Simulation summary

| formula | space group | theory | result |
|---|---|---|---|
| Tl2Pb2O3 | C2/c | r²SCAN | compression modulus 19 GPa |
| antifluorite diberyllium carbide | - | r2SCAN+rVV10 | magnetization M 0.00 μ_B/atom |